Simulation summary

With PBEsol, we obtain for AgBaH [Cmcm, #63] (compare: mixture) a PBEsol equilibrium volume of 23.04 Å^3/atom and a PBEsol formation energy of -0.321 eV/atom.
With r2SCAN, we obtain for CaCuHSi [P-6m2, #187] a formation enthalpy of -0.28 eV/atom.
Calculations on BrClLi2 [R-3m, #166] with HSE06 yield a calculated energy band gap of 6.36 eV.
With r2SCAN, we obtain for AgCa2Mg3 [P63/mmc, #194] a planar-surface α_s of 21 %, a plasmonic figure of merit −ε′/ε″ at 300 nm of 0.64, an optical reflectance for 300 nm light of 42 % and a visible light transmittance of a film 10 nm thick of 47 %.